Simulation summary

Compound & Symmetry & System & Functional & Remark & Result \\
\hline
K2HgCl4·H2O & Pbam & (010) surface, ending in KCl2 over K, from the bulk band edges & r2SCAN & - & electron affinity χ 3.03 eV \\
O6 Sb1 Sc1 Sr2 & P2$_1$/c & Sc$_\text{Sb}$ center & r2SCAN with HSE06 band edges & further charges may be stable & zero-phonon line energy E$_{ZPL}$ for capture of an electron by the defect with charge -1 4.45 eV; lattice reorganization energy λ (e⁻ capture, initial q = -1) 1.01 eV; mean phonon energy ħω for electron capture at q = -1 59 meV; lower-bound Huang-Rhys factor for capture of an electron by the defect with charge -1 17.2; classical nonradiative multiphonon (NMP) barrier for electron capture in charge state -1 2.95 eV; vertical emission energy for radiative electron capture by the -1 state 3.44 eV \\
hexagonal GaTe & P63/mmc & Sb on Te's site & HSE06 & - & (0/-) level relative to the valence band maximum 0.04 eV; (0/-) level's depth below the conduction band minimum 0.86 eV \\
Bi2 Ca1 Mg2 & P-3m1 & H$_\text{i}$ center & DD-RSH-CAM & - & (+/-) level relative to the valence band maximum 0.17 eV; (+/-) level's depth below the conduction band minimum 1.03 eV \\
Cl1 Ga1 Te1 & Pnnm & Mg$_\text{Ga}$ center & r2SCAN+rVV10 with HSE06 band edges & further charges may be stable & zero-phonon line energy E$_{ZPL}$ for capture of an electron by the defect with charge 0 2.09 eV; lattice reorganization energy λ (e⁻ capture, initial q = 0) 1.25 eV; mean phonon energy ħω for electron capture at q = 0 15 meV; lower-bound Huang-Rhys factor for capture of an electron by the defect with charge 0 83.6; classical nonradiative multiphonon (NMP) barrier for electron capture in charge state 0 0.14 eV; vertical emission energy for radiative electron capture by the 0 state 0.85 eV \\
Aurivillius-phase strontium bismuth tantalum oxide & Cmc2$_1$ & Li$_\text{Sr}$ center & r2SCAN with HSE06 band edges & - & number of singly occupied orbitals in the +1 charge state 0.00; number of singly occupied orbitals in the 0 charge state 1; number of singly occupied orbitals in the -1 charge state 0.00 \\
Be5 Se2 Te3(001) surface & I-4m2 & terminated by half a plane of Be over Se, Be and Te & r2SCAN & - & displacement of surface beryllium atoms away from the middle of the slab -1.13 angstrom \\
HfO2 & Pca21 & Sc on Hf's site next to Sr on Hf's site & HSE06 & the host may rearrange around Sc_Hf–Sr_Hf(+2); the host may rearrange around Sc_Hf–Sr_Hf(+1) & (2+/+) level relative to the valence band maximum 0.37 eV; (2+/+) level's depth below the conduction band minimum 5.71 eV \\
trigonal Se & P3121 & interstitial H & r2SCAN+rVV10 with HSE06 band edges & - & zero-phonon line energy E$_{ZPL}$ for capture of an electron by the defect with charge 0 0.80 eV; lattice reorganization energy λ (e⁻ capture, initial q = 0) 0.36 eV; mean phonon energy ħω for electron capture at q = 0 19 meV; classical nonradiative multiphonon (NMP) barrier for electron capture in charge state 0 0.14 eV; vertical emission energy for radiative electron capture by the 0 state 0.44 eV; emission FWHM at 300 K for electron capture in charge state 0 0.33 eV \\
hafnium zirconate (HfZrO$_4$) & Pc & (Y$_\text{Zr}$–Sr$_\text{Hf}$) defect complex, an ordered alloy & HSE06 & the host may rearrange around Sr_Hf–Y_Zr(+1) & net magnetic moment of the defect with charge +1 2 μ_B \\
Cu1 Er1 S2 & Pnma & hole self-trapping & r2SCAN & no self-trapped carrier was found & trapping energy 0.00 eV \\
K1 O10 V4(011) surface & Cmcm & terminated by V over 2 O, O, 3 O, 2 V, KO, O, V, O, O, O, O, V, O, KO, 2 V, 3 O, O, 2 O, V, V, 2 O, O and 3 O & r2SCAN & - & electron work function 6.21 eV \\
N2 S1 Ti2(0001) surface & P6$_3$/mmc & terminated by half a plane of S over Ti & r2SCAN & - & mean of the two principal surface stresses (tension positive) 0.3 N/m \\
GaAl2N3 & Cc & interstitial Al & r2SCAN with HSE06 band edges & - & (3+/+) level relative to the valence band maximum 3.47 eV; (3+/+) level's depth below the conduction band minimum 1.10 eV; (+/0) level relative to the valence band maximum 4.16 eV; (+/0) level's depth below the conduction band minimum 0.41 eV \\
CuAu-ordered InAlAs$_2$ & - & electron self-trapping & r2SCAN+rVV10 & no self-trapped carrier was found & trapping energy 0.00 eV \\
Cd4 Te5 Zn1(01-120) surface & R3m & terminated by Cd4 Te5 Zn1 over Cd4 Te5 Zn1, from the bulk band edges & r2SCAN+rVV10 & - & electron affinity χ 4.25 eV \\
La2Si2O7 & C2/m & interstitial O & DD-RSH-CAM & - & (-/2-) level relative to the valence band maximum 4.67 eV; (-/2-) level's depth below the conduction band minimum 3.46 eV \\
beryllium monosulfide (BeS) & P-3m1 & - & HSE06 & - & theoretical monolayer band gap 4.83 eV \\
Mg2NiO3 & Immm & (103) surface, ending in Mg2NiO3 over Mg2NiO3 & r2SCAN+U & - & displacement of surface magnesium atoms away from the middle of the slab -0.02 angstrom; displacement of surface oxygen atoms away from the middle of the slab 0.02 angstrom; displacement of surface nickel atoms away from the middle of the slab -0.04 angstrom \\
Al4 O8 Si1 & C2/m & Mg$_\text{Al}$ center, site 4i at 0.24 0 0.64 & HSE06 & further charges may be stable & (0/-) level relative to the valence band maximum 0.77 eV; (0/-) level's depth below the conduction band minimum 5.86 eV \\
Bi1 S3 Sb1 & Pnma & v$_\text{Bi}$ center & r2SCAN+rVV10 with HSE06 band edges & - & (3+/+) level relative to the valence band maximum 0.38 eV; (3+/+) level's depth below the conduction band minimum 1.48 eV; (+/3-) level relative to the valence band maximum 0.83 eV; (+/3-) level's depth below the conduction band minimum 1.02 eV \\
Ca1 O6 Sr5(131) surface & C2/m & terminated by Ca1 O6 Sr5 over Ca1 O6 Sr5, from the bulk band edges & r2SCAN & - & IP 4.02 eV \\
Mn2SnS4 & Cmmm & (010) surface, ending in SnS2 over Mn2S2, from the bulk band edges & r2SCAN & - & electron affinity χ 4.87 eV \\
As1 Cl6 Hg1 Li1 & C2 & - & HSE06 & - & theoretical monolayer band gap 4.16 eV \\